Computed values

Formula & Symmetry & Method & Volumetric mass density [g/cm3] & ΔE vs. competing phases [meV/atom] & Atomization energy per atom [eV atom⁻¹] \\
\hline
Tl2Y2SnTe5 & R3m & DFT (r2SCAN) & 6.42 & 12 & 3.75 \\